DFT results

Al(EtCp) adsorbed on Al-terminated Ni2Al3(10-11); rev-vdW-DF2 (remark: this method missed its lab check on binding energies); Gibbs free energy change on adsorption (harmonic) at 200 °C and 10 Pa -0.55 eV; Gibbs free energy change on adsorption (harmonic) at 300 °C and 10 Pa -0.28 eV; Gibbs free energy change on adsorption (harmonic) at 400 °C and 10 Pa -0.02 eV